First-principles data

Task: estimate the PBEsol result for CsNa2VO4 in I-42m.
Answer: elastic modulus C33 57.51 GPa, elastic modulus C44 17.31 GPa, Poisson's ratio (Voigt–Reuss–Hill average) 0.302, polycrystalline longitudinal sound velocity 4.405 km s⁻¹, isotropic aggregate V_S 2.346 km s⁻¹ and Debye temperature from elastic constants 306.1 K

Q: What does LDA give for MnWC2 in No. 194?
A: The elastic modulus C33 is 905.1 GPa, the elastic modulus C44 is 311.8 GPa, the Poisson's ratio (Voigt–Reuss–Hill average) is 0.208, the polycrystalline longitudinal sound velocity is 8.037 km s⁻¹, the isotropic aggregate V_S is 4.881 km s⁻¹ and the Debye temperature from elastic constants is 772.4 K.

Task: estimate the r2SCAN result for Be2Cd3SSe4 in No. 119.
Answer: elastic modulus C33 100.0 GPa, elastic modulus C44 25.33 GPa, Poisson's ratio (Voigt–Reuss–Hill average) 0.337, polycrystalline longitudinal sound velocity 4.326 km s⁻¹, isotropic aggregate V_S 2.148 km s⁻¹ and Debye temperature from elastic constants 252.2 K

Task: estimate the HSE06 result for Ba2CoZnN in P4/mmm.
Answer: elastic modulus C33 238.3 GPa, elastic modulus C44 20.99 GPa, Poisson's ratio (Voigt–Reuss–Hill average) 0.289, polycrystalline longitudinal sound velocity 3.998 km s⁻¹, isotropic aggregate V_S 2.176 km s⁻¹ and Debye temperature from elastic constants 252.0 K

Q: What does LDA give for Ca2SeF2 in No. 164 (cell parameters taken from Ca2SF2)?
A: The elastic modulus C33 is 171.8 GPa, the elastic modulus C44 is 58.94 GPa, the Poisson's ratio (Voigt–Reuss–Hill average) is 0.291, the polycrystalline longitudinal sound velocity is 6.246 km s⁻¹, the isotropic aggregate V_S is 3.388 km s⁻¹ and the Debye temperature from elastic constants is 445.3 K.

Task: estimate the LDA result for Pt5InGe in No. 123.
Answer: elastic modulus C33 312.6 GPa, elastic modulus C44 85.15 GPa, Poisson's ratio (Voigt–Reuss–Hill average) 0.357, polycrystalline longitudinal sound velocity 4.403 km s⁻¹, isotropic aggregate V_S 2.075 km s⁻¹ and Debye temperature from elastic constants 276.5 K

Q: What does r2SCAN give for Na2AgAuTe2 in No. 187?
A: The elastic modulus C33 is 26.21 GPa, the elastic modulus C44 is 6.75 GPa, the Poisson's ratio (Voigt–Reuss–Hill average) is 0.342, the polycrystalline longitudinal sound velocity is 2.779 km s⁻¹, the isotropic aggregate V_S is 1.361 km s⁻¹ and the Debye temperature from elastic constants is 152.5 K.

Task: estimate the PBEsol result for KAuSe2 in No. 127.
Answer: elastic modulus C33 93.42 GPa, elastic modulus C44 8.03 GPa, Poisson's ratio (Voigt–Reuss–Hill average) 0.293, polycrystalline longitudinal sound velocity 2.537 km s⁻¹, isotropic aggregate V_S 1.374 km s⁻¹ and Debye temperature from elastic constants 151.9 K

Task: estimate the PBEsol result for NaGaW2O8 in No. 164.
Answer: elastic modulus C33 46.58 GPa, elastic modulus C44 11.97 GPa, median optical transition energy 7.928 eV, Poisson's ratio (Voigt–Reuss–Hill average) 0.325, polycrystalline longitudinal sound velocity 3.759 km s⁻¹ and isotropic aggregate V_S 1.914 km s⁻¹

Task: estimate the r2SCAN result for Ta8Ru3Mg in P4/mmm.
Answer: elastic modulus C33 209.3 GPa, elastic modulus C44 103.1 GPa and Poisson's ratio (Voigt–Reuss–Hill average) 0.366

Q: What does PBEsol give for Ta5Re3 in No. 123?
A: The elastic modulus C33 is 443.6 GPa, the elastic modulus C44 is 137.1 GPa, the Poisson's ratio (Voigt–Reuss–Hill average) is 0.287, the polycrystalline longitudinal sound velocity is 4.971 km s⁻¹, the isotropic aggregate V_S is 2.719 km s⁻¹ and the Debye temperature from elastic constants is 355.7 K.

Task: estimate the PBEsol result for Sc2Ir3PdSi4 in No. 115.
Answer: elastic modulus C33 286.0 GPa, elastic modulus C44 52.67 GPa, Poisson's ratio (Voigt–Reuss–Hill average) 0.371, polycrystalline longitudinal sound velocity 5.249 km s⁻¹, isotropic aggregate V_S 2.378 km s⁻¹ and Debye temperature from elastic constants 318.9 K